Relaxed structures from a DFT study of these cases:
- a Ga vacancy with added 3 H near the interface of Al2SiO5 on GaN(0001)
- a Ga vacancy near the interface of Al2SiO5 on GaN(0001)

They can include metastable forms and reference structures, such as a clean host or a free molecule. Learned potentials proposed many of the starting structures, and made any amorphous part.

A periodic cell (Al30Ga74H7N75O76Si15, charge +1, net moment 1 μB), relaxed in r2SCAN:
277
Lattice="11.4785 0 0 -0.4415 11.47 0 0.5053 -0.5656 23.5528" pbc="T T T"
N 3.59 0.925 0.021
N 7.242 8.609 0.037
N 0.997 10.138 0.033
N 0.472 1.666 0.057
N 2.699 3.965 0.081
N 8.079 5.555 0.074
N 10.286 7.848 0.056
N 9.386 10.875 0.072
Ga 8.462 0.726 0.492
Ga 5.387 1.494 0.486
Ga 7.576 3.734 0.537
Ga 3.64 7.536 0.525
Ga 5.852 9.837 0.547
Ga 10.69 3.006 0.639
Ga 4.51 4.516 0.571
Ga 1.418 5.296 0.616
Ga 9.883 6.006 0.596
Ga 6.701 6.83 0.612
Ga 0.587 8.335 0.645
Ga 2.82 10.557 0.576
Ga 2.247 2.192 0.677
Ga 8.942 9.084 0.709
Ga -0.327 11.381 0.71
N 8.476 0.689 2.478
N 5.4 1.444 2.472
N 7.605 3.739 2.507
N 3.619 7.565 2.533
N 5.851 9.886 2.517
N 2.759 10.623 2.545
N 2.296 2.192 2.606
N 10.695 2.981 2.59
N 4.514 4.498 2.553
N 1.429 5.296 2.572
N 9.834 6.041 2.561
N 6.729 6.812 2.579
N 0.564 8.336 2.583
N 8.954 9.103 2.631
N -0.341 11.38 2.631
Ga 5.843 3.223 3.14
Ga 4.95 6.291 3.144
Ga 6.721 0.189 3.158
Ga 3.648 0.927 3.184
Ga 0.533 1.701 3.24
Ga 8.918 2.467 3.164
Ga 2.747 3.996 3.172
Ga 11.147 4.768 3.204
Ga 8.057 5.522 3.156
Ga 1.881 7.063 3.213
Ga 10.278 7.818 3.219
Ga 7.162 8.603 3.178
Ga 4.084 9.351 3.152
Ga 1.008 10.117 3.225
Ga 9.356 10.9 3.215
N 6.728 0.184 5.128
N 8.932 2.465 5.128
N 5.847 3.223 5.106
N 2.741 3.989 5.14
N 8.059 5.518 5.122
N 4.946 6.291 5.136
N 7.161 8.606 5.138
N 4.077 9.367 5.124
N 3.636 0.937 5.151
N 0.543 1.697 5.192
N 11.152 4.762 5.158
N 1.867 7.065 5.166
N 10.271 7.83 5.175
N 0.993 10.123 5.18
N 9.37 10.893 5.166
Ga 4.514 4.49 5.7
Ga 6.72 6.803 5.692
Ga 3.636 7.587 5.729
Ga 11.578 -0.088 5.821
Ga 8.49 0.692 5.785
Ga 5.398 1.452 5.766
Ga 2.313 2.21 5.801
Ga 10.694 2.979 5.78
Ga 7.606 3.734 5.752
Ga 1.438 5.275 5.784
Ga 9.825 6.037 5.764
Ga 0.557 8.346 5.818
Ga 8.929 9.104 5.781
Ga 5.833 9.873 5.774
Ga 2.757 10.628 5.807
N 6.925 6.866 7.622
N 8.503 0.69 7.741
N 5.386 1.455 7.723
N 10.706 2.981 7.737
N 7.609 3.728 7.718
N 4.5 4.41 7.671
N 1.451 5.284 7.743
N 9.848 6.037 7.715
N 3.589 7.658 7.69
N 8.94 9.103 7.744
N 5.826 9.877 7.739
N 11.572 -0.092 7.791
N 2.311 2.216 7.78
N 0.577 8.36 7.78
N 2.744 10.633 7.78
H 4.809 5.336 7.947
H 4.349 7.05 7.98
Ga 6.727 0.203 8.345
Ga 8.088 5.498 8.327
Ga 3.641 0.934 8.412
Ga 0.528 1.698 8.394
Ga 8.951 2.469 8.376
Ga 5.857 3.209 8.376
Ga 2.734 4.003 8.412
Ga 11.166 4.756 8.364
Ga 1.874 7.056 8.411
Ga 10.278 7.827 8.36
Ga 7.162 8.63 8.382
Ga 4.072 9.39 8.443
Ga 9.359 10.88 8.428
Ga 0.99 10.145 8.473
H 4.819 6.236 9.554
N 8.075 5.548 10.243
N 6.715 0.229 10.269
N 8.953 2.494 10.338
N 5.816 3.269 10.317
N 11.177 4.759 10.315
N 1.906 7.061 10.339
N 10.303 7.814 10.295
N 7.14 8.575 10.309
N 3.64 0.919 10.384
N 0.505 1.696 10.358
N 2.75 4.012 10.375
N 4.069 9.305 10.388
N 9.312 10.86 10.407
N 0.979 10.176 10.486
N 4.929 6.265 10.563
Ga 5.406 1.459 10.949
Ga 2.285 2.203 10.897
Ga 7.604 3.792 10.87
Ga 9.841 6.043 10.867
Ga 6.756 6.794 10.925
Ga 0.57 8.332 10.95
Ga 5.842 9.893 10.915
Ga 8.443 0.716 10.973
Ga 10.704 3.008 10.989
Ga 1.437 5.307 10.989
Ga 8.918 9.026 11.013
Ga 11.488 -0.059 11.059
Ga 4.496 4.459 11.116
Ga 2.807 10.602 11.128
Ga 3.597 7.578 11.203
H 9.01 8.643 12.488
O 6.01 10.361 12.618
O 7.567 3.833 12.712
O 9.795 5.675 12.707
O 6.848 6.409 12.701
O 0.922 8.184 12.749
O 8.351 1.087 12.838
O 5.452 1.822 12.801
O 2.235 2.091 12.754
O 11.089 0.374 12.908
O 11.104 3.157 12.888
O 1.192 5.447 12.885
O 3.305 10.397 12.883
O 4.151 4.155 12.957
O 3.548 7.113 12.96
Al 7.112 2.259 13.421
Al 0.617 1.778 13.528
Al 11.136 4.828 13.51
Al 8.199 5.429 13.528
Al 3.863 2.223 13.628
Al 9.507 0.181 13.897
Al 2.156 6.625 13.855
O 8.14 10.091 14.016
Si 6.453 10.083 14.108
Si 0.539 8.815 14.185
Al 6.358 7.04 14.316
O 1.331 10.193 14.442
Si 2.873 10.767 14.382
Si 4.286 4.743 14.497
O 10.484 8.891 14.485
O 3.46 0.864 14.634
O 8.133 7.028 14.642
O 5.944 8.651 14.627
O 8.78 4.462 14.879
O 5.569 5.587 14.866
Al 8.832 8.634 14.87
O 7.1 2.411 15.087
O 2.956 5.496 15.139
O 1.142 7.534 15.088
O 6.475 -0.274 15.166
O 0.796 1.741 15.199
O 4.089 3.228 15.165
O 11.203 5.241 15.282
O 9.733 0.763 15.471
O 3.554 10.26 15.846
Si 9.772 4.75 16.047
O 8.617 9.243 16.433
Al 0.088 6.756 16.454
Al 1.066 0.835 16.583
Si 6.674 2.444 16.587
Al 5.613 -0.372 16.659
Al 3.634 2.407 16.795
O 5.309 1.524 16.858
O 10.112 3.37 16.882
O 0.756 10.586 16.876
Al 9.497 1.369 17.022
O 1.776 3.514 17.011
Al 2.777 5.05 17.012
O 9.696 6.113 16.965
O 6.613 3.901 17.224
O 2.693 0.979 17.307
O 1.457 6.191 17.437
O 11.145 8.16 17.404
Al 2.654 10.637 17.393
O 7.779 1.611 17.528
Al 11.716 3.244 17.741
O 3.887 6.616 17.705
O 6.704 6.795 17.728
O 4.017 3.896 17.774
Si 8.138 9.71 17.847
O 6.526 10.137 17.763
O 11.312 1.393 17.896
Si 0.383 9.433 17.973
O 9.362 -0.272 18.242
Al 8.425 6.743 18.234
O 2.018 9.064 18.195
O 4.205 10.81 18.218
Si 5.319 6.91 18.529
Al 2.41 7.34 18.458
Al 5.578 4.094 18.606
O 8.432 8.451 18.838
O 11.316 4.109 19.198
Al 5.436 10.074 19.224
O 11.238 10.197 19.216
Al 10.747 0.151 19.264
O 8.813 5.312 19.274
O 4.96 8.312 19.287
Al 7.542 1.723 19.385
O 9.164 2.543 19.45
O 6.207 2.82 19.641
O 5.393 5.596 19.557
Si 9.746 4.093 19.675
O 7.088 0.078 19.959
O 2.068 6.968 20.059
O 10.681 0.901 20.912
O 5.353 10.028 21.087
O 1.748 -0.37 21.295
O 7.664 1.962 21.347
O 1.418 2.565 21.297
O 10.102 3.817 21.303
O 2.331 4.724 21.301
O 9.39 7.3 21.292
O 6.359 7.497 21.343
O 8.048 9.863 21.341
O 4.613 2.607 21.414
O 0.235 8.648 21.446
O 2.934 9.047 21.358
Al 9.434 2.138 21.541
Si 6.243 2.93 21.51
Al 0.458 4.229 21.544
O 6.702 4.474 21.503
Al 5.677 5.873 21.5
O 0.28 6.02 21.465
Si 2.426 6.351 21.495
O 4.057 6.677 21.506
Al 4.612 8.436 21.516
Si 6.759 10.807 21.475
Al 7.936 8.143 21.682
Al 0.834 0.99 21.753
Al 3.051 3.202 21.784
Si 10.876 7.315 21.849
Si 1.522 9.593 21.806
H 4.046 0.363 22.552
H 8.546 5.002 22.606
H 9.895 10.234 22.605
N 7.183 -0.341 23.252
N 9.47 1.932 23.434
N 6.317 2.691 23.419
N 2.317 6.522 23.368
N 11.696 4.168 23.501
N 5.479 5.717 23.532
N 4.633 8.738 23.49

A periodic cell (Al30Ga74H7N75O76Si15, charge +2, net moment 2 μB), relaxed in r2SCAN:
277
Lattice="11.4785 0 0 -0.4415 11.47 0 0.5053 -0.5656 23.5528" pbc="T T T"
N 3.614 0.928 0.039
N 8.098 5.545 0.046
N 10.324 7.844 0.044
N 1.036 10.142 0.028
N 0.496 1.67 0.052
N 2.719 3.962 0.096
N 9.42 10.875 0.06
N 4.977 6.281 0.361
Ga 8.502 0.733 0.482
Ga 5.416 1.472 0.496
Ga 7.591 3.721 0.53
Ga 10.714 3.006 0.644
Ga 1.45 5.3 0.642
Ga 9.907 6.005 0.604
Ga 6.791 6.847 0.639
Ga 3.606 7.595 0.572
Ga 5.917 9.846 0.558
Ga 2.839 10.584 0.612
Ga 2.263 2.187 0.697
Ga 4.498 4.443 0.666
Ga 0.61 8.346 0.66
Ga 8.972 9.087 0.691
Ga -0.299 11.385 0.708
N 8.499 0.692 2.468
N 5.424 1.438 2.481
N 7.623 3.74 2.502
N 5.883 9.882 2.519
N 2.313 2.192 2.621
N 10.715 2.983 2.589
N 4.524 4.485 2.617
N 1.451 5.299 2.587
N 9.852 6.042 2.556
N 6.764 6.815 2.596
N 3.633 7.58 2.562
N 0.583 8.341 2.588
N 8.974 9.104 2.611
N 2.781 10.626 2.563
N -0.318 11.38 2.626
Ga 6.748 0.189 3.167
Ga 3.669 0.932 3.204
Ga 0.547 1.7 3.25
Ga 8.937 2.468 3.166
Ga 5.871 3.213 3.166
Ga 2.751 3.991 3.214
Ga 11.164 4.768 3.212
Ga 8.083 5.513 3.174
Ga 4.973 6.294 3.166
Ga 1.89 7.066 3.236
Ga 10.293 7.822 3.222
Ga 7.193 8.609 3.2
Ga 4.114 9.364 3.179
Ga 1.026 10.121 3.241
Ga 9.377 10.9 3.211
N 6.74 0.183 5.131
N 8.944 2.463 5.126
N 5.863 3.227 5.123
N 8.079 5.517 5.128
N 4.97 6.304 5.147
N 7.181 8.608 5.147
N 4.093 9.367 5.139
N 3.65 0.939 5.164
N 0.556 1.697 5.196
N 2.75 3.993 5.165
N 11.164 4.761 5.159
N 1.875 7.066 5.177
N 10.282 7.833 5.17
N 1.008 10.125 5.187
N 9.385 10.893 5.161
Ga 4.531 4.512 5.719
Ga 6.755 6.808 5.704
Ga 3.645 7.587 5.744
Ga 11.589 -0.087 5.827
Ga 8.503 0.691 5.789
Ga 5.413 1.454 5.78
Ga 2.324 2.21 5.816
Ga 10.704 2.978 5.785
Ga 7.624 3.734 5.763
Ga 1.444 5.277 5.801
Ga 9.844 6.04 5.771
Ga 0.564 8.35 5.827
Ga 8.947 9.108 5.792
Ga 5.85 9.872 5.788
Ga 2.77 10.628 5.823
N 8.505 0.684 7.74
N 5.393 1.458 7.732
N 10.706 2.977 7.737
N 7.62 3.731 7.721
N 4.465 4.318 7.656
N 9.858 6.04 7.715
N 6.843 6.822 7.659
N 3.564 7.634 7.699
N 8.936 9.097 7.747
N 5.831 9.866 7.747
N 11.576 -0.096 7.792
N 2.31 2.202 7.787
N 1.443 5.283 7.752
N 0.563 8.367 7.782
N 2.755 10.617 7.792
H 5.941 6.474 7.971
H 4.224 6.922 7.991
Ga 8.114 5.503 8.319
Ga 6.734 0.193 8.357
Ga 3.647 0.925 8.419
Ga 0.521 1.691 8.4
Ga 8.953 2.462 8.38
Ga 5.872 3.227 8.392
Ga 2.716 4.002 8.425
Ga 11.159 4.753 8.364
Ga 1.842 7.062 8.416
Ga 10.274 7.829 8.371
Ga 7.173 8.615 8.382
Ga 9.36 10.87 8.426
Ga 4.082 9.361 8.454
Ga 0.992 10.142 8.482
H 4.776 6.172 9.528
N 8.067 5.541 10.237
N 6.712 0.215 10.278
N 8.945 2.484 10.338
N 5.814 3.257 10.322
N 11.163 4.751 10.311
N 1.886 7.059 10.343
N 10.295 7.808 10.306
N 7.135 8.564 10.314
N 3.637 0.913 10.384
N 0.496 1.683 10.36
N 2.732 4 10.376
N 4.067 9.295 10.397
N 9.304 10.852 10.398
N 4.91 6.243 10.533
N 0.972 10.165 10.494
Ga 2.275 2.19 10.895
Ga 7.6 3.784 10.868
Ga 9.831 6.035 10.866
Ga 6.738 6.778 10.908
Ga 5.84 9.882 10.932
Ga 8.442 0.707 10.976
Ga 5.403 1.448 10.951
Ga 10.695 2.999 10.982
Ga 1.422 5.299 10.978
Ga 0.559 8.326 10.97
Ga 8.912 9.022 11.018
Ga 11.475 -0.073 11.057
Ga 4.485 4.444 11.1
Ga 2.8 10.597 11.123
Ga 3.589 7.562 11.187
H 9.031 8.693 12.502
O 5.974 10.354 12.64
O 7.547 3.819 12.708
O 9.77 5.658 12.703
O 6.808 6.391 12.686
O 8.339 1.068 12.842
O 5.442 1.809 12.805
O 2.22 2.064 12.752
O 0.886 8.175 12.787
O 11.06 0.351 12.903
O 11.089 3.142 12.88
O 4.129 4.138 12.925
O 1.157 5.456 12.862
O 3.517 7.111 12.946
O 3.27 10.433 12.888
Al 7.104 2.246 13.419
Al 0.592 1.754 13.509
Al 11.12 4.814 13.488
Al 8.168 5.427 13.509
Al 3.85 2.22 13.61
Al 2.094 6.663 13.818
Al 9.483 0.153 13.906
O 8.095 10.072 14.05
Si 6.41 10.062 14.13
Si 0.494 8.829 14.219
Al 6.324 7.028 14.3
O 1.287 10.216 14.443
Si 2.831 10.788 14.382
Si 4.232 4.751 14.453
O 10.443 8.916 14.545
O 8.103 7.026 14.614
O 5.892 8.629 14.638
O 3.449 0.885 14.665
O 8.695 4.461 14.877
O 5.505 5.596 14.853
Al 8.785 8.625 14.902
O 7.111 2.326 15.095
O 4.058 3.238 15.137
O 2.879 5.477 15.069
O 1.095 7.542 15.115
O 6.439 -0.314 15.213
O 0.744 1.676 15.178
O 11.162 5.212 15.259
O 9.701 0.697 15.499
O 3.496 10.253 15.842
Si 9.727 4.719 16.01
Al 11.517 6.732 16.463
O 8.508 9.158 16.489
Al 0.964 0.754 16.558
Si 6.632 2.405 16.575
Al 5.52 -0.345 16.662
Al 3.513 2.363 16.707
O 10.054 3.325 16.82
O 5.246 1.513 16.853
O 1.719 3.466 16.88
Al 2.695 5.005 16.904
O 9.672 6.084 16.935
O 0.669 10.512 16.879
Al 9.435 1.344 17.03
O 6.526 3.881 17.162
O 2.601 0.928 17.276
O 1.421 6.154 17.423
Al 2.563 10.6 17.372
O 3.85 6.575 17.474
O 6.73 6.818 17.525
O 11.078 8.098 17.478
O 7.733 1.645 17.587
Al 11.672 3.21 17.644
O 3.897 3.845 17.736
O 11.265 1.372 17.881
Si 8.097 9.699 17.903
O 6.498 10.191 17.886
Si 0.324 9.383 18.013
O 9.35 -0.303 18.236
Al 8.423 6.756 18.164
Si 5.296 6.892 18.211
O 1.969 9.019 18.19
O 4.118 10.776 18.207
Al 2.43 7.301 18.39
Al 5.458 4.019 18.501
O 8.365 8.419 18.893
O 11.316 4.184 19.039
O 4.876 8.192 19.084
Al 5.28 9.89 19.136
O 11.207 10.185 19.248
Al 10.716 0.149 19.271
O 8.784 5.342 19.27
O 5.373 5.612 19.3
O 9.219 2.605 19.428
Al 7.56 1.919 19.452
Si 9.8 4.159 19.621
O 6.148 2.939 19.681
O 2.238 6.934 20.019
O 7.393 0.349 20.222
O 10.692 0.941 20.905
O 5.473 10.007 20.938
Al 5.609 6.02 20.999
O 10.218 3.89 21.246
O 1.762 -0.355 21.29
O 1.44 2.582 21.31
O 2.432 4.711 21.319
O 9.478 7.244 21.276
O 6.393 7.535 21.254
O 3.004 9.113 21.34
O 7.723 2.463 21.378
O 0.319 8.636 21.426
O 8.135 9.82 21.35
Al 9.472 2.23 21.52
O 4.599 2.41 21.456
O 0.453 6.056 21.476
Si 2.439 6.341 21.497
Si 6.869 10.793 21.455
Si 6.149 2.995 21.584
Al 0.535 4.234 21.59
O 4.111 6.712 21.594
Al 8.01 8.106 21.617
Al 4.643 8.502 21.628
Al 0.84 1.003 21.745
O 6.18 4.613 21.717
Al 3.095 3.162 21.8
Si 10.957 7.315 21.847
Si 1.573 9.619 21.804
H 4.074 0.39 22.57
H 8.603 5.017 22.578
H 9.921 10.241 22.593
N 7.221 -0.355 23.235
N 9.497 1.944 23.415
N 2.349 6.533 23.386
N 6.309 2.688 23.464
N 11.729 4.178 23.514
N 7.78 8.026 23.543
N 4.676 8.771 23.52

A periodic cell (Al30Ga74H7N75O76Si15, charge +2, net moment 2 μB), relaxed in r2SCAN:
277
Lattice="11.4785 0 0 -0.4415 11.47 0 0.5053 -0.5656 23.5528" pbc="T T T"
N 3.615 0.925 0.035
N 8.099 5.542 0.044
N 10.325 7.841 0.043
N 1.036 10.138 0.027
N 0.495 1.667 0.051
N 2.72 3.959 0.095
N 9.42 10.871 0.059
N 4.978 6.277 0.359
Ga 8.503 0.73 0.481
Ga 5.417 1.468 0.492
Ga 7.591 3.718 0.527
Ga 10.715 3.003 0.643
Ga 1.451 5.298 0.641
Ga 9.908 6.002 0.603
Ga 6.791 6.843 0.636
Ga 3.607 7.591 0.57
Ga 5.918 9.842 0.556
Ga 2.839 10.581 0.61
Ga 2.263 2.183 0.694
Ga 4.499 4.439 0.664
Ga 0.611 8.342 0.659
Ga 8.972 9.083 0.69
Ga -0.298 11.382 0.706
N 8.501 0.688 2.466
N 5.424 1.432 2.476
N 7.623 3.736 2.5
N 5.884 9.879 2.515
N 2.312 2.188 2.618
N 10.716 2.981 2.588
N 4.524 4.479 2.616
N 1.451 5.296 2.587
N 9.851 6.039 2.557
N 6.763 6.811 2.594
N 3.635 7.577 2.56
N 0.583 8.337 2.588
N 8.974 9.099 2.611
N 2.781 10.621 2.56
N -0.318 11.376 2.625
Ga 6.75 0.185 3.164
Ga 3.67 0.929 3.2
Ga 0.547 1.696 3.248
Ga 8.937 2.465 3.165
Ga 5.872 3.206 3.163
Ga 2.75 3.986 3.213
Ga 11.164 4.765 3.212
Ga 8.081 5.509 3.172
Ga 4.973 6.29 3.164
Ga 1.892 7.063 3.236
Ga 10.293 7.817 3.223
Ga 7.192 8.605 3.196
Ga 4.115 9.362 3.177
Ga 1.026 10.117 3.239
Ga 9.377 10.896 3.211
N 6.744 0.178 5.127
N 8.945 2.461 5.124
N 5.864 3.215 5.118
N 8.073 5.513 5.127
N 4.962 6.291 5.145
N 7.178 8.604 5.144
N 4.095 9.367 5.136
N 3.65 0.934 5.159
N 0.554 1.692 5.194
N 2.748 3.986 5.162
N 11.163 4.76 5.16
N 1.88 7.064 5.179
N 10.282 7.828 5.173
N 1.007 10.12 5.186
N 9.384 10.887 5.16
Ga 4.528 4.486 5.709
Ga 6.737 6.801 5.704
Ga 3.65 7.587 5.743
Ga 11.588 -0.091 5.826
Ga 8.505 0.688 5.787
Ga 5.414 1.443 5.777
Ga 2.322 2.203 5.814
Ga 10.706 2.975 5.783
Ga 7.622 3.728 5.761
Ga 1.446 5.275 5.799
Ga 9.837 6.036 5.772
Ga 0.566 8.345 5.828
Ga 8.944 9.102 5.791
Ga 5.851 9.87 5.788
Ga 2.77 10.626 5.82
N 6.936 6.867 7.63
N 8.509 0.686 7.739
N 5.395 1.447 7.727
N 10.711 2.977 7.735
N 7.616 3.724 7.719
N 4.507 4.406 7.673
N 1.454 5.285 7.75
N 9.852 6.036 7.718
N 3.595 7.657 7.7
N 8.945 9.098 7.748
N 5.834 9.873 7.748
N 11.577 -0.097 7.791
N 2.316 2.209 7.783
N 0.579 8.358 7.784
N 2.749 10.628 7.787
H 4.817 5.33 7.957
H 4.352 7.047 7.989
Ga 8.093 5.494 8.331
Ga 6.735 0.197 8.356
Ga 3.647 0.93 8.415
Ga 0.532 1.692 8.395
Ga 8.957 2.464 8.378
Ga 5.864 3.202 8.374
Ga 2.737 3.999 8.407
Ga 11.168 4.752 8.364
Ga 1.875 7.058 8.418
Ga 10.283 7.825 8.37
Ga 7.169 8.631 8.397
Ga 9.363 10.877 8.428
Ga 4.08 9.389 8.454
Ga 0.994 10.141 8.48
H 4.811 6.252 9.542
N 8.07 5.544 10.244
N 6.718 0.223 10.28
N 8.95 2.489 10.336
N 5.815 3.263 10.31
N 11.172 4.755 10.309
N 1.9 7.065 10.345
N 10.302 7.81 10.304
N 7.142 8.576 10.326
N 3.641 0.92 10.381
N 0.503 1.688 10.357
N 2.744 4.008 10.364
N 4.071 9.309 10.398
N 9.31 10.857 10.399
N 0.976 10.169 10.492
N 4.923 6.267 10.55
Ga 5.406 1.456 10.948
Ga 2.282 2.2 10.89
Ga 7.6 3.785 10.866
Ga 9.837 6.037 10.864
Ga 6.75 6.79 10.92
Ga 5.843 9.893 10.939
Ga 8.448 0.713 10.976
Ga 10.701 3.002 10.978
Ga 1.433 5.304 10.973
Ga 0.566 8.328 10.967
Ga 8.922 9.028 11.021
Ga 11.482 -0.067 11.056
Ga 4.493 4.458 11.089
Ga 2.802 10.607 11.122
Ga 3.596 7.579 11.199
H 9.046 8.693 12.504
O 5.973 10.363 12.648
O 2.227 2.073 12.748
O 7.551 3.821 12.706
O 9.778 5.66 12.702
O 6.82 6.395 12.695
O 8.347 1.072 12.842
O 5.447 1.815 12.801
O 0.887 8.18 12.785
O 11.067 0.355 12.901
O 11.096 3.145 12.877
O 4.138 4.15 12.918
O 1.165 5.46 12.858
O 3.272 10.442 12.886
O 3.52 7.127 12.956
Al 7.109 2.249 13.418
Al 0.6 1.758 13.505
Al 11.13 4.817 13.484
Al 8.177 5.428 13.509
Al 3.856 2.225 13.605
Al 2.098 6.666 13.82
Al 9.491 0.156 13.905
O 8.103 10.076 14.045
Si 6.418 10.066 14.134
Si 0.499 8.834 14.218
Al 6.337 7.03 14.31
Si 4.239 4.758 14.448
O 1.294 10.22 14.443
Si 2.836 10.795 14.381
O 10.449 8.927 14.547
O 8.117 7.028 14.621
O 5.905 8.632 14.642
O 3.454 0.892 14.664
O 8.699 4.46 14.877
O 5.51 5.601 14.857
Al 8.793 8.63 14.902
O 7.116 2.327 15.094
O 4.065 3.243 15.13
O 2.883 5.479 15.066
O 1.097 7.546 15.114
O 6.45 -0.312 15.22
O 0.75 1.677 15.174
O 11.167 5.213 15.256
O 9.708 0.698 15.5
O 3.502 10.259 15.84
Si 9.733 4.719 16.008
Al 11.52 6.734 16.462
O 8.51 9.166 16.487
Al 0.966 0.755 16.555
Si 6.637 2.406 16.573
Al 5.525 -0.343 16.663
Al 3.517 2.363 16.699
O 10.06 3.326 16.819
O 5.25 1.515 16.851
O 1.721 3.468 16.875
Al 2.698 5.006 16.9
O 9.678 6.083 16.935
O 0.672 10.513 16.878
Al 9.439 1.344 17.031
O 6.532 3.882 17.161
O 2.604 0.93 17.273
O 1.425 6.155 17.421
Al 2.566 10.601 17.369
O 3.853 6.576 17.471
O 6.733 6.818 17.523
O 11.08 8.099 17.477
O 7.736 1.644 17.586
Al 11.676 3.21 17.643
O 3.901 3.845 17.73
O 11.269 1.373 17.88
Si 8.1 9.7 17.903
O 6.502 10.192 17.89
Si 0.327 9.383 18.011
O 9.354 -0.302 18.236
Al 8.427 6.755 18.162
Si 5.299 6.891 18.209
O 1.973 9.019 18.187
O 4.121 10.777 18.206
Al 2.433 7.301 18.387
Al 5.46 4.017 18.498
O 8.37 8.418 18.89
O 11.32 4.183 19.04
O 4.877 8.191 19.082
Al 5.281 9.888 19.136
O 11.212 10.186 19.247
Al 10.72 0.15 19.27
O 8.787 5.341 19.268
O 5.376 5.611 19.297
O 9.223 2.604 19.424
Al 7.563 1.919 19.451
Si 9.803 4.157 19.62
O 6.149 2.937 19.678
O 2.238 6.933 20.017
O 7.399 0.351 20.226
O 10.694 0.941 20.904
O 5.474 10.006 20.936
Al 5.609 6.019 20.996
O 10.22 3.888 21.245
O 1.764 -0.357 21.29
O 1.442 2.58 21.309
O 2.433 4.709 21.317
O 9.479 7.24 21.276
O 6.394 7.533 21.251
O 3.005 9.112 21.338
O 8.137 9.816 21.349
O 7.726 2.47 21.375
O 0.319 8.633 21.425
Al 9.474 2.229 21.519
O 4.599 2.407 21.453
O 0.455 6.054 21.475
Si 2.438 6.339 21.494
Si 6.872 10.79 21.454
Si 6.149 2.994 21.581
Al 0.537 4.231 21.589
O 4.11 6.711 21.592
Al 8.011 8.102 21.616
Al 4.644 8.501 21.626
Al 0.842 1.001 21.745
O 6.177 4.611 21.715
Al 3.096 3.16 21.799
Si 10.958 7.312 21.846
Si 1.573 9.616 21.802
H 4.073 0.386 22.567
H 8.604 5.013 22.577
H 9.921 10.237 22.592
N 7.223 -0.358 23.233
N 9.498 1.941 23.414
N 2.35 6.53 23.385
N 6.31 2.684 23.461
N 11.73 4.175 23.513
N 7.781 8.023 23.541
N 4.677 8.768 23.518
